Simulation summary

rVV10 gives a sheet of Mo5S7SeTe2 [Cm] (1 layer) a formation enthalpy of -0.68 eV per atom.
mBEEF gives Li2MgNi3H9 [P-3m1] a N(E) within ~0.4 eV of E_F of 0.135 states/eV per atom.